First-principles data

[rev-vdW-DF2] monoclinic TeAsI (#8), Pm ordered phase, 50% dissimilar pairs: energy relative to the P21/m order = -4.330 meV/atom
[TM] triclinic ZrSeTe (#1) (remark: doubtful: it includes the strain energy of another functional's geometry): energy relative to the P21/m order = -2.740 meV/atom
[DFT-r2SCAN] monoclinic Sc₃AlN₄ (#12): energy relative to the P21/m order = 13.18 meV/atom
[DFT-HSE06] monoclinic CdSnSTe (#6) (remark: doubtful: it includes the strain energy of another functional's geometry): energy relative to the P21/m order = -35.19 meV/atom
[DFT-r2SCAN] monoclinic BiSbSe₃ (#6): energy relative to the P21/m order = -3.053 meV/atom